{"formula": "(101) surface of α-cristobalite SiO2 with a single-silanol density of 4.9 nm⁻²", "case": "etch step (*O)3Si(SH) + HF(g) + H2O(g) → (*O)2SiF(SH) + *OH + H2O(g) (HF breaking the Si-O back bond, with H2O as the proton's relay), supercell cross-section 1.63 nm²", "xc": "transition-state theory on rev-vdW-DF2//r²SCAN+rVV10", "remark": "r2SCAN+rVV10 missed its lab check on barriers; the products lie above the transition state", "log₁₀ of the surface reaction rate constant k (s⁻¹) from the adsorbed state at 25 °C": -13.9, "log₁₀ of the surface reaction rate constant k (s⁻¹) from the adsorbed state at 250 °C": -2.4, "log₁₀ of the surface reaction rate constant k (s⁻¹) from the adsorbed state at 600 °C": 3.8}
{"formula": "LaF3(0001) facet", "case": "ligand transfer F* + SiCl2(CH3)2 → Cl* + SiFCl(CH3)2, which hands Cl to a top La atom (originally bonded to 9 F), 1.33 nm^2 surface supercell", "xc": "r²SCAN+rVV10", "zero-point energy contribution to the adsorption energy prior to reaction [eV]": 0.02}
{"formula": "non-crystalline In–Ga–Zn oxide with [In]:[Ga]:[Zn] = 1:1:2", "case": "Zn atom (bonded to 4 O; 2.57 Å from the defect) at interstitial H (charge +1; as a hydroxyl; nearest metals Zn at 2.5 Å, Zn at 2.6 Å, Zn at 2.6 Å, Zn at 2.9 Å and Zn at 3.0 Å)", "xc": "LAK on r²SCAN geometries", "remark": "such values missed their lab check; a learned potential made the glass; includes a lasting rearrangement of the glass", "⁶⁷Zn C_Q [MHz]": 24.7}
{"formula": "ligand-dissociation step Mo(cyclo[CCHCHCHCH])(CO)2(NO)* ⟶ Mo(CO)2(NO)* + cyclo[CCHCHCHCH]* at the Mo(111) surface", "xc": "rev-vdW-DF2", "remark": "this method missed its lab check; the barrier may be far too high, as the path may not begin at the reactant's lowest pose; no saddle was found on the path", "Ea along the proposed path (from the adsorbed reactant) [eV]": 0.46}
{"formula": "the gas-phase reaction PH2(OEt) → PH2(OH) + C2H4", "xc": "CCSD(T)//PBE0-D3(BJ)", "remark": "not checked against measurements", "ΔH‡ (298 K), one step [kJ/mol]": 265.6}
{"formula": "the aqueous cleavage of the Si-O bond of Si(OH)3-OB(OH)3⁻ (a cluster model of borosilicate glass) by HF", "case": "3 further explicit waters, etchant at 1 mol/L, associative path", "xc": "ωB97M-V/SMD//B3LYP-D4", "remark": "this method missed its lab check", "Gibbs energy of activation at 25 °C taken as the largest increase from the reactants or any preceding minimum [kJ/mol]": 59.9, "log10 k (Eyring, per bond, k in s⁻¹, 25 °C, 1 M etchant)": 2.3, "log k2 (Eyring, per bond, k2 in M⁻¹ s⁻¹, 25 °C, infinite dilution)": 2.7}
{"formula": "gaseous GaH2(AsH3)", "case": "name: (arsine)dihydridogallium", "xc": "CCSD(T)//ωB97X-D3(BJ)", "remark": "not checked against measurements", "IE_v [eV]": 6.79, "adiabatic ionisation energy [eV]": 5.95, "vertical first electron affinity [eV]": 0.60, "EA_ad [eV]": 1.12, "vertical detachment energy of the anion [eV]": 1.49}
{"formula": "2H-WS2 (P63/mmc) containing 2.3×10²¹ cm⁻³ substitutional Ta_W defects (12.5% of W sites)", "case": "undoped r2SCAN+rVV10 cell shape and volume, layered bulk with periodically placed neutral dopants", "xc": "r²SCAN+rVV10", "remark": "not checked against measurements", "average linear lattice strain if the cell were allowed to relax [%]": 0.065, "strain along the c axis if the cell were allowed to relax [%]": -1.364, "stress-free strain perpendicular to c [%]": 0.780, "linear lattice strain per unit dopant concentration [Å^3]": 0.28, "theoretical lattice-strain component of ΔEg upon doping [eV]": -0.081}
{"formula": "low-density non-crystalline InGaZnO4 (mass density 4.75 g/cm³)", "case": "Ga atom (neighbours O at 1.86, 1.86 and 1.86 Å; H at 1.54 Å; nearest metal Zn at 3.16 Å; 1.54 Å from the defect) at an O vacancy holding two H (charge 0; as two H on metals; the missing O was bonded to 2 In, 1 Ga and 1 Zn; nearest metals Zn at 2.0 Å, Ga at 2.4 Å, In at 2.5 Å, In at 2.5 Å and Ga at 3.3 Å)", "xc": "r2SCAN meta-GGA", "remark": "such values missed their lab check; a learned potential made the glass", "nuclear quadrupole coupling constant C_Q of ⁷¹Ga [MHz]": -19.8, "quadrupole asymmetry parameter η": 0.61}
{"formula": "hexagonal lanthanum sesquioxide", "sg": "P-3m1", "case": "Pb_{La} defect", "xc": "r²SCAN with HSE06 band edges", "remark": "this method missed its lab check", "maximum stable charge state [e]": 1, "lower limit of the stable charge states [e]": -1}
{"formula": "elemental silicon-I", "case": "Be_{Si} defect, lowest-energy configuration for each charge state", "xc": "r2SCAN meta-GGA", "remark": "the spin is unsure", "lowest eigenvalue of the elastic dipole tensor in charge state 0 (positive for lattice expansion) [eV]": -6.2, "middle principal value of the elastic dipole tensor Pij at q = 0 (positive = expands the crystal) [eV]": -6.2, "maximum eigenvalue of the elastic dipole tensor Pij for q = 0 (positive = expansive) [eV]": 1.3}
{"formula": "GaN (gallium mononitride)", "sg": "P63mc", "case": "30° Shockley partial dislocation on the basal plane, Burgers vector 1/3⟨1-100⟩, line along ⟨11-20⟩, glide plane (0001), core structure: Ga core: glide set, with its core atoms paired along the line; N core: glide set, unreconstructed, dipole array with cores 15 Å apart", "xc": "r2SCAN meta-GGA", "remark": "not checked against measurements", "lowest Voronoi volume change per atom with respect to the bulk, Ga core [%]": -2.9, "max[(V_Voronoi − V_bulk)/V_bulk] over atoms at the Ga core [%]": 15.1}
{"formula": "interstitial H2O (molecular or as 2 OH) in a-In-Ga-Zn-O with In:Ga:Zn = 2:1:1", "case": "mean over sites beside voids, Fermi level at the conduction band minimum, against water vapour", "xc": "DD-PBE0", "remark": "a learned potential made the glass; not checked against measurements, and a related check on crystals missed; without dispersion", "formation energy (charge 0, as two hydroxyls) [eV]": -0.94, "formation energy (charge 0, as a whole molecule) [eV]": -0.40}
{"formula": "pristine RuAl(110)", "case": "C atom (bonded to N and 3 C) of intact adsorbed tBuNH2, θ = 1.00 nm⁻²", "xc": "RPBE ΔSCF on r²SCAN+rVV10 geometries", "remark": "its lab check passed, but had no case like this; the hole is probably overscreened in this small cell", "Fermi-referenced C 1s XPS binding energy calibrated to a single measured peak [eV]": 286.55}
{"formula": "HfO2 on SiO2/Si(110)", "case": "Si atom (bonded to 3 O at 1.62 to 1.64 Å and 1 Si at 2.36 Å; 1.3 Å from the defect's centre; 2.3 Å into the amorphous SiO2 from the SiO2/HfO2 interface nearest the channel's upper face) at an O vacancy (charge 0; 1.6 Å into the amorphous SiO2 from the SiO2/HfO2 interface nearest the channel's upper face) in a stack", "xc": "r²SCAN ΔSCF on HSE06 geometries", "remark": "atoms' shifts narrowly missed their lab check; one small model of the interface; the frozen core made Si's shifts 12% too large in test molecules; includes this model's interface dipole", "binding-energy shift of the Si 2p photoemission line from its mean position in the defect-free Si interior [eV]": 3.21}
{"formula": "hydroxylated anatase TiO2(001), with 4.7 terminal OH per nm²", "case": "F atom (in F5Mo; bonded to Mo, and to Ti of the surface; F-Mo 1.99 Å, F-surface Ti 2.12 Å) of reacted MoF6 (split into F5MoO (with O from the slab, on Ti) and F (on Ti)), coverage 0.78 per nm²", "xc": "PBEsol ΔSCF on r²SCAN+rVV10 geometries", "remark": "not checked against measurements; the real surface's full reconstruction is left out; other products may be lower", "F 1s binding energy shift relative to F bonded to Mo in gas-phase MoF6 [eV]": -1.66}
{"formula": "bare Cu(111) surface", "case": "reaction [C4H9S]* + SiH3(NiPr2) → NiPr2* + [C4H9S]SiH3 (SiH3(NiPr2) = (diisopropylamino)silane) at a full inhibitor layer of butanethiol (bound by BuSH → C4H9S* + ½ H2; 6.1 per nm²), less one molecule per cell,, 1.48 nm² supercell, gas pressure 10 Pa", "xc": "transition-state theory on optB88-vdW//r²SCAN+rVV10", "remark": "not checked against measurements; a surface atom is drawn up, over an unknown barrier; from a constrained structure, not a true saddle; with estimated vibrations", "log10 of the rate constant from the adsorbed state in s⁻¹ at 250 °C": -19.4}
{"formula": "AlCl3(ads) → AlCl2(ads) + Cl(ads) on the Rh(211) surface", "xc": "rev-vdW-DF2", "remark": "it probably has a faster way to split", "length of the breaking Al-Cl bond in the transition state [Å]": 2.52, "transition-state imaginary-mode wavenumber with immobile slab atoms, sign dropped [cm^-1]": 64, "q_ads(TS), net Bader charge [e]": 0.27, "ΔE_ZPE‡ for the forward reaction [eV]": -0.01}
{"formula": "the gas-phase dissociation AlMeI → AlMe + I", "xc": "ωB97M-V//ωB97X-D3(BJ)", "remark": "not checked against measurements", "bond strength (BDE, 0 K) [eV]": 1.97}
{"formula": "solid Ti(C5H4Me)2Cl2", "case": "molecular crystal, space group Pnma, 4 formula units per primitive cell, hypothetical packing copied from the Hf analogue", "xc": "PBE0-D4//rev-vdW-DF2", "remark": "the same calculation in rev-vdW-DF2 missed its lab check on differences between like compounds", "E_sub (no ZPE or thermal corrections) [kJ/mol]": 110.5, "latent heat of sublimation at 298 K, estimated by subtracting 2RT from the static energy [kJ/mol]": 105.5, "D4 vdW part of the vibrationless sublimation energy [kJ/mol]": 101.3}
{"formula": "Cu2O (red copper oxide)", "sg": "Pn-3m", "case": "N_{O} defect, net charge -1 e", "xc": "r2SCAN meta-GGA", "4-atom average of the Cu net atomic charge (Bader) at 1.8 Å from the defect center [e]": 0.47, "11-atom average of the Cu net atomic charge (Bader) at 3.5 Å from the defect center [e]": 0.55, "QTAIM charge of a single O atom 3.7 Å away from the defect centre [e]": -1.11}
{"formula": "polar orthorhombic (Pca21) ZrO2 with Y on 6.25% of the cation sites, Ti on 3.12% of the cation sites and compensating vacancies on 1.56% of the O sites", "case": "stress-free, one quasi-random Zr29Y2TiO63 cell, uniform polarization reversal with the polar and spacer layers swapping roles", "xc": "DFT (PBEsol)", "remark": "the same calculation in r2SCAN+rVV10 missed its lab check; real films switch at far lower fields", "Ec (intrinsic, max. path slope, forward) [MV/cm]": 6.7, "intrinsic coercive field from max. dE/dP along the path, backward switching [MV/cm]": 5.9}
{"formula": "aqueous conversion of [Fe(C6H5O7)(OH)(H2O)2]⁻ (octahedral, sextet, ligand bound by 1 alcohol O and 2 carboxyl O, protonated at carboxyl O) to [Fe(C6H5O7)(OH)(H2O)2]⁻ (octahedral, sextet, ligand bound by 1 alcohol OH and 2 carboxyl O, protonated at coordinated alcohol O)", "case": "ligand, in any protonation state: citrate", "xc": "ωB97M-V/SMD//B3LYP-D4 with no outer waters", "remark": "not checked against measurements", "standard Gibbs free energy change at 25 °C [kJ/mol]": 4.9}
{"formula": "NiSi2 (nickel disilicide)", "sg": "Fm-3m", "case": "freestanding 1.24 nm (111) film, 12-atomic-layer slab, both surfaces Si-terminated, unrelaxed spacing of 0.78 Å to the subsurface Ni layer, ordered Cl adlayer (8 atoms/nm²) on the top surface, T = 300 K, transport along [1-21]", "xc": "PBEsol on rescaled r²SCAN geometries", "remark": "not checked against measurements", "G_ball/W [G₀/nm]": 7.23, "ballistic conductance per unit area [×10¹⁵ S/m²]": 0.450, "ballistic conductance per area normalized to the bulk value": 0.740, "electrical conductivity normalized to the bulk value for the same constant relaxation time": 0.670, "ballistic conductance relative to the clean film along the same crystal direction": 0.844}